Computed values

crystal; space group; system; functional; remark; net magnetic moment μ [Bohr magnetons per atom]
CoCu; P-3m1, No. 164; -; PBEsol+SOC; -; 0.8
VSnO4; Pmc21, No. 26; -; r2SCAN-L; -; 0.2
SrFeSb2O6; R3, No. 146; -; hybrid DFT (HSE06); -; 0.4
CoFe7; Fm-3m, No. 225; in the CoCu7 lattice; MS1; doubtful: the cells may be in different spin or electronic states, so their differences needn't come from the stated change; 2.5
HfTiMn3Ge4; Fmm2, No. 42; -; DFT-PBEsol; -; 0.5
Mn3Al2B2; Cmmm; spins alternating (100) planes; DFT (r2SCAN); -; 0.0
Ti4CoIr8Al3; P4/mmm, No. 123; under 8 GPa pressure; HSEsol; -; 0.2
MoCo2Al; Fm-3m; -; DFT-PBEsol; -; 0.6
Ni5Mn3; I4/mmm, No. 139; -; DFT-PBEsol; -; 1.6
Rb2LiHoF6; Fm-3m, No. 225; -; r2SCAN+SOC; -; 0.4
Cr3Hf2Ta3C8; P2/m, No. 10; uniaxial strain ∥ [001]: +4.5%, transverse dimensions constant; DFT (r2SCAN); -; 0.4
CrAg5; C2/m, No. 12; -; DFT-PBEsol; -; 0.0
NiCrSb2; P63/mmc, No. 194; in the NiWSb2 lattice; optB86b-vdW; -; 0.7
PbSrCrSnO6; F-43m; -; GAM; -; 0.2
Fe2Pt; C2/m; at 9 GPa; DFT (r2SCAN); -; 2.0
Fe2Sb3; R-3c, No. 167; -; hybrid DFT (HSE06); -; 1.1
Hf5MoCo4; P4/mmm, No. 123; shear strain of +4.5% between the [100] and [001] directions; DFT (LDA); -; 0.1
Fe13Ge3; Pm-3m; -0.75% uniaxial strain along [110]; HSEsol; -; 2.3
BaYFe2O5; P4/mmm, No. 123; -; DFT (LDA); not the ground state; 0.8
C30H16N9; P-1; at 2 GPa; DFT (r2SCAN); -; 0.0
Co3GaAl2In; C2/m; -; DFT (r2SCAN); -; 0.2
Fe4Ni5; I4/m, No. 87; -; DFT (r2SCAN); -; 1.6
CdMnTe2; Cm, No. 8; -; DFT (LDA); -; 0.0
La3Co7Pd2; R-3m, No. 166; in the La3Ir7Pd2 lattice; optB88-vdW; -; 0.7